Computed values

With r²SCAN, we obtain for the (0001) surface of WCoAl (space group P3112) (10.7 Å film) (remark: doubtful: it includes the strain energy of another functional's geometry) an E_surf of 1.8 J/m^2.
Calculations on the (11-20) surface plane of layered LiCoO2 (7.0 Å thick) with PBEsol yield a WF of 4.3 eV. Experimentally, LiCoO2 (R-3m) has a work function of 4.36 eV (p-type).
With r²SCAN, we obtain for the (010) surface plane of Zn3S2Se (space group Imm2) (17.3 Å thick) an average nearest-neighbor distance of 2.324 Å, a slab thickness between the outermost nuclei of 15.79 Å and a closest atom–atom distance of 2.259 Å.
Calculations on a neutral Co-on-Ti antisite (site 2 of 3) in Ti3CoAl4 (space group P3m1) (32 atoms/cell) with PBEsol yield a mean outward NN displacement Δr around the defect of -0.058 Å and a maximum displacement of a host atom from its unrelaxed position of 0.146 Å.
With vdW-DF-cx, we obtain for bcc W a N(E) within ~0.2 eV of EF of 0.464 states/eV per atom and a Fermi velocity averaged over the Fermi surface of 8.265 10⁵ m/s.
Calculations on the (100) surface plane of In2GaNAs2 (space group Imm2) (7.8 Å thick) with PBE yield an average nearest-neighbor distance of 2.204 Å, a slab thickness between the outermost nuclei of 6.771 Å and a closest atom–atom distance of 1.913 Å.
Calculations on Ca2PdCd (space group Amm2) with PET-OMat-S (machine-learned potential) yield a bulk modulus of 36 GPa.
With MACE-MPA-0 (machine-learned potential), we obtain for CdGeN2 (space group P3m1) a C44 of 29.72 GPa.
With LDA, we obtain for the (001) surface plane of AuAl (space group Pnma) (9.4 Å thick) (remark: doubtful: it includes the strain energy of another functional's geometry) an E_surf of 1.4 J/m^2.
Calculations on a sheet of ZrSSe (space group P-3m1) (4 layers) with PBE+D3(BJ) yield an ionization potential (IP) of 6.0 eV.
Calculations on the (110) surface plane of cubic ScN (7.9 Å thick) with AM05 (remark: doubtful: it includes the strain energy of another functional's geometry) yield an E_surf of 3.1 J/m^2.
With PBE, we obtain for a neutral missing Zn atom (site 1 of 2) in CdHgZnS3 (space group P3m1) (36 atoms/cell) a mean outward NN displacement Δr around the defect of 0.137 Å and a maximum displacement of a host atom from its unrelaxed position of 0.265 Å.